With rev-vdW-DF2, we obtain for solid Cu(C5H2F7N2)2 (C5H2F7N2 has SMILES N=C(C(F)=C([NH-])C(F)(F)F)C(F)(F)F) (molecular crystal, space group P21/c, 2 formula units per primitive cell) a mean Cu-N bond length of 1.959 Å, a shortest intermolecular F-H contact of 2.35 Å, a shortest intermolecular F-F contact of 2.78 Å, a shortest intermolecular F-C contact of 3.12 Å and a shortest intermolecular Cu-F contact of 3.31 Å.